Calculated properties

Calculations on an MFM capacitor at V = 0 (film: Pca21 Hf₀.₅Zr₀.₅O₂ (001), both electrodes: Mo (110)) (8 cation planes thick, ordered alloy, bcc Mo strained to fit the film, abrupt single-domain model, polarization counted from cubic fluorite, polarized from bottom to top, with one O vacancy in the outermost layer at the bottom interface, one per 79 Å², neutral cell, planes counted from the interface that the polarization points away from) with r2SCAN+rVV10 (remark: not checked against measurements) yield a cation–anion polar displacement along the film normal in cation plane 2 of 0.28 angstrom, a cation–anion polar displacement along the film normal in cation plane 3 of 0.29 angstrom, a cation–anion polar displacement along the film normal in cation plane 4 of 0.29 angstrom, a cation–anion polar displacement along the film normal in cation plane 5 of 0.29 angstrom, a cation–anion polar displacement along the film normal in cation plane 6 of 0.29 angstrom and a cation–anion polar displacement along the film normal in cation plane 7 of 0.29 angstrom.

With r2SCAN+rVV10, we obtain for a short-circuited TiN(111)/Hf₀.₅Zr₀.₅O₂(001)/TiN(111) capacitor with a polar Pca2_1 film and Ti-terminated electrodes (8 cation planes thick, ordered alloy, rock-salt TiN strained to fit the film, abrupt single-domain model, polarization counted from cubic fluorite, with 1/2 F added for each outermost cation at its top interface, polarized away from the top interface, planes counted from the interface that the polarization points away from) (remark: not checked against measurements) a cation–anion polar displacement along the film normal in cation plane 2 of 0.27 angstrom, a cation–anion polar displacement along the film normal in cation plane 3 of 0.28 angstrom, a cation–anion polar displacement along the film normal in cation plane 4 of 0.28 angstrom, a cation–anion polar displacement along the film normal in cation plane 5 of 0.28 angstrom, a cation–anion polar displacement along the film normal in cation plane 6 of 0.27 angstrom and a cation–anion polar displacement along the film normal in cation plane 7 of 0.19 angstrom.

Calculations on a short-circuited RuAl(110)/Hf₀.₅Zr₀.₅O₂(001)/RuAl(110) capacitor with a ferroelectric Pca2_1 film (8 cation planes thick, ordered alloy, CsCl-type RuAl strained to fit the film, abrupt single-domain model, polarization counted from cubic fluorite, polarized from bottom to top, with one O vacancy in the outermost layer at the bottom interface, one per 79 Å², neutral cell, planes counted from the interface that the polarization points away from) with r2SCAN+rVV10 (remark: not checked against measurements) yield a cation–anion polar displacement along the film normal in cation plane 2 of 0.28 angstrom, a cation–anion polar displacement along the film normal in cation plane 3 of 0.29 angstrom, a cation–anion polar displacement along the film normal in cation plane 4 of 0.29 angstrom, a cation–anion polar displacement along the film normal in cation plane 5 of 0.30 angstrom, a cation–anion polar displacement along the film normal in cation plane 6 of 0.30 angstrom and a cation–anion polar displacement along the film normal in cation plane 7 of 0.31 angstrom.

Calculations on a shorted capacitor of polar (Pca21) ZrO2 (001) between SrO-ended SrVO3(001) electrodes (8 cation planes thick, cubic perovskite SrVO3 strained to fit the film, abrupt single-domain model, polarization counted from cubic fluorite, planes counted from the interface that the polarization points away from) with r2SCAN+rVV10 (remark: not checked against measurements; the electrode is strained by up to 6.3%) yield a cation–anion polar displacement along the film normal in cation plane 2 of 0.33 angstrom, a cation–anion polar displacement along the film normal in cation plane 3 of 0.33 angstrom, a cation–anion polar displacement along the film normal in cation plane 4 of 0.33 angstrom, a cation–anion polar displacement along the film normal in cation plane 5 of 0.33 angstrom, a cation–anion polar displacement along the film normal in cation plane 6 of 0.34 angstrom and a cation–anion polar displacement along the film normal in cation plane 7 of 0.37 angstrom.

With r2SCAN+rVV10, we obtain for an MFM capacitor at V = 0 (film: Pca21 Hf₀.₅Zr₀.₅O₂ (001), both electrodes: W (110)) (8 cation planes thick, ordered alloy, bcc W strained to fit the film, abrupt single-domain model, polarization counted from cubic fluorite, with La in place of all the outermost cations and 1/2 O removed for each outermost cation at its top interface, polarized away from the top interface, planes counted from the interface that the polarization points away from) (remark: not checked against measurements) a cation–anion polar displacement along the film normal in cation plane 2 of 0.40 angstrom, a cation–anion polar displacement along the film normal in cation plane 3 of 0.29 angstrom, a cation–anion polar displacement along the film normal in cation plane 4 of 0.29 angstrom, a cation–anion polar displacement along the film normal in cation plane 5 of 0.29 angstrom, a cation–anion polar displacement along the film normal in cation plane 6 of 0.29 angstrom and a cation–anion polar displacement along the film normal in cation plane 7 of 0.29 angstrom.

With r2SCAN+rVV10, we obtain for a short-circuited CoSi₂(001)/Hf₀.₅Zr₀.₅O₂(001)/CoSi₂(001) capacitor with a ferroelectric Pca2_1 film and Si-terminated electrodes (8 cation planes thick, ordered alloy, fluorite-type CoSi2 strained to fit the film, abrupt single-domain model, polarization counted from cubic fluorite, planes counted from the interface that the polarization points away from) (remark: not checked against measurements; the electrode is strained by up to 5.1%) a cation–anion polar displacement along the film normal in cation plane 2 of 0.29 angstrom, a cation–anion polar displacement along the film normal in cation plane 3 of 0.29 angstrom, a cation–anion polar displacement along the film normal in cation plane 4 of 0.29 angstrom, a cation–anion polar displacement along the film normal in cation plane 5 of 0.29 angstrom, a cation–anion polar displacement along the film normal in cation plane 6 of 0.30 angstrom and a cation–anion polar displacement along the film normal in cation plane 7 of 0.28 angstrom.

Calculations on an MFM capacitor at V = 0 (film: Pca21 Hf₀.₅Zr₀.₅O₂ (001), both electrodes: Pt (111)) (8 cation planes thick, ordered alloy, fcc Pt strained to fit the film, abrupt single-domain model, polarization counted from cubic fluorite, polarized from bottom to top, with one O moved from the film's outermost layer into the electrode at the bottom interface, one per 53 Å², neutral cell, planes counted from the interface that the polarization points away from) with r2SCAN+rVV10 (remark: not checked against measurements; the electrode is strained by up to 5.7%; an electrode reconstructed) yield a cation–anion polar displacement along the film normal in cation plane 2 of 0.31 angstrom, a cation–anion polar displacement along the film normal in cation plane 3 of 0.32 angstrom, a cation–anion polar displacement along the film normal in cation plane 4 of 0.32 angstrom, a cation–anion polar displacement along the film normal in cation plane 5 of 0.32 angstrom, a cation–anion polar displacement along the film normal in cation plane 6 of 0.33 angstrom and a cation–anion polar displacement along the film normal in cation plane 7 of 0.35 angstrom.

Calculations on a shorted capacitor of polar (Pca21) Hf0.5Zr0.5O2 (001) between Ta(110) electrodes (8 cation planes thick, ordered alloy, bcc Ta strained to fit the film, abrupt single-domain model, polarization counted from cubic fluorite, planes counted from the interface that the polarization points away from) with r2SCAN+rVV10 (remark: not checked against measurements) yield a cation–anion polar displacement along the film normal in cation plane 2 of 0.30 angstrom, a cation–anion polar displacement along the film normal in cation plane 3 of 0.31 angstrom, a cation–anion polar displacement along the film normal in cation plane 4 of 0.31 angstrom, a cation–anion polar displacement along the film normal in cation plane 5 of 0.31 angstrom, a cation–anion polar displacement along the film normal in cation plane 6 of 0.32 angstrom and a cation–anion polar displacement along the film normal in cation plane 7 of 0.32 angstrom.

With r2SCAN+rVV10, we obtain for a shorted capacitor of polar (Pca21) HfO2 (001) between Al(111) electrodes (8 cation planes thick, fcc Al strained to fit the film, abrupt single-domain model, polarization counted from cubic fluorite, planes counted from the interface that the polarization points away from) (remark: not checked against measurements; the electrode is strained by up to 7.3%) a cation–anion polar displacement along the film normal in cation plane 2 of 0.29 angstrom, a cation–anion polar displacement along the film normal in cation plane 3 of 0.30 angstrom, a cation–anion polar displacement along the film normal in cation plane 4 of 0.30 angstrom, a cation–anion polar displacement along the film normal in cation plane 5 of 0.30 angstrom, a cation–anion polar displacement along the film normal in cation plane 6 of 0.30 angstrom and a cation–anion polar displacement along the film normal in cation plane 7 of 0.31 angstrom.

With r2SCAN+rVV10, we obtain for a short-circuited RuO₂(100)/Hf₀.₅Zr₀.₅O₂(001)/RuO₂(100) capacitor with a polar Pca2_1 film and O-terminated electrodes (8 cation planes thick, ordered alloy, rutile RuO2 strained to fit the film, abrupt single-domain model, polarization counted from cubic fluorite, polarized from bottom to top, with one O moved from the film's outermost layer into the electrode at the bottom interface, one per 79 Å², neutral cell, planes counted from the interface that the polarization points away from) (remark: not checked against measurements; the film became distorted at an interface) a cation–anion polar displacement along the film normal in cation plane 2 of 0.21 angstrom, a cation–anion polar displacement along the film normal in cation plane 3 of 0.23 angstrom, a cation–anion polar displacement along the film normal in cation plane 4 of 0.23 angstrom, a cation–anion polar displacement along the film normal in cation plane 5 of 0.23 angstrom, a cation–anion polar displacement along the film normal in cation plane 6 of 0.23 angstrom and a cation–anion polar displacement along the film normal in cation plane 7 of 0.22 angstrom.

Calculations on a short-circuited TaN(111)/Hf₀.₅Zr₀.₅O₂(001)/TaN(111) capacitor with a polar Pca2_1 film and Ta-terminated electrodes (8 cation planes thick, ordered alloy, rock-salt TaN strained to fit the film, abrupt single-domain model, polarization counted from cubic fluorite, planes counted from the interface that the polarization points away from) with r2SCAN+rVV10 (remark: not checked against measurements; an electrode reconstructed) yield a cation–anion polar displacement along the film normal in cation plane 2 of 0.31 angstrom, a cation–anion polar displacement along the film normal in cation plane 3 of 0.32 angstrom, a cation–anion polar displacement along the film normal in cation plane 4 of 0.32 angstrom, a cation–anion polar displacement along the film normal in cation plane 5 of 0.32 angstrom, a cation–anion polar displacement along the film normal in cation plane 6 of 0.33 angstrom and a cation–anion polar displacement along the film normal in cation plane 7 of 0.32 angstrom.

With r2SCAN+rVV10, we obtain for a short-circuited MoN(0001)/ZrO₂(001)/MoN(0001) capacitor with a polar Pca2_1 film and N-terminated electrodes (8-cation-layer film, MoN (NiAs structure) strained to the film lattice, abrupt monodomain model, polarization referenced to the cubic fluorite phase and pointing from the first layer to the last) (remark: not checked against measurements; the electrode is strained by up to 7.6%; an electrode reconstructed) a cation–anion polar displacement along the film normal in cation plane 2 of 0.38 angstrom, a cation–anion polar displacement along the film normal in cation plane 3 of 0.39 angstrom, a cation–anion polar displacement along the film normal in cation plane 4 of 0.39 angstrom, a cation–anion polar displacement along the film normal in cation plane 5 of 0.39 angstrom, a cation–anion polar displacement along the film normal in cation plane 6 of 0.40 angstrom and a cation–anion polar displacement along the film normal in cation plane 7 of 0.40 angstrom.

With r2SCAN+rVV10, we obtain for a short-circuited RhAl(110)/Hf₀.₅Zr₀.₅O₂(001)/RhAl(110) capacitor with a ferroelectric Pca2_1 film (8 cation planes thick, ordered alloy, CsCl-type RhAl strained to fit the film, abrupt single-domain model, polarization counted from cubic fluorite, polarized from bottom to top, with one O moved from the film's outermost layer into the electrode at the bottom interface, one per 79 Å², neutral cell, planes counted from the interface that the polarization points away from) (remark: not checked against measurements; an electrode reconstructed) a cation–anion polar displacement along the film normal in cation plane 2 of 0.31 angstrom, a cation–anion polar displacement along the film normal in cation plane 3 of 0.32 angstrom, a cation–anion polar displacement along the film normal in cation plane 4 of 0.33 angstrom, a cation–anion polar displacement along the film normal in cation plane 5 of 0.33 angstrom, a cation–anion polar displacement along the film normal in cation plane 6 of 0.34 angstrom and a cation–anion polar displacement along the film normal in cation plane 7 of 0.35 angstrom.